Calculated properties

formula; case; method; remark; formation energy (charge +1) [eV]; formation energy (charge 0) [eV]; formation energy (charge -1) [eV]
Hf₁₆.₆₇Si₁₆.₆₇O₆₆.₆₇ glass; chlorine substitutional on oxygen, mean over sites, Fermi level at the valence band's top, against Cl2 molecules and O2 molecules; DFT (r2SCAN); "the same calculation in HSE06 failed its lab check; a learned potential made the glass"; 0.46; 4.51; 7.31